Computed values

Crystal	Symmetry	System	Functional	Remark	Highest phonon wavenumber at q = 0 (without LO–TO splitting) [cm^-1]
Ga$_{2}$PN	P4/mmm, No. 123	(001) biaxial strain, ε = +2.4%	DFT-r2SCAN	without LO-TO splitting	430